First-principles data

crystal  symmetry  theory  result
Ba2CeMnO5  Imma  r²SCAN+U  volumetric mass density 5.88 g cm⁻³; formation energy with respect to competing phases 10 meV per atom
chalcopyrite silver gallium selenide  I-42d  r²SCAN+rVV10  elongation of the Wulff shape 1.15; equilibrium morphology flatness 1; surface area fraction of the dominant form on the equilibrium crystal shape 38 %; weighted surface energy of the Wulff shape 0.49 J/m^2; formation energy at a particle size of 5 nm -0.418 eV/atom; Wadell sphericity of the Wulff polyhedron 0.928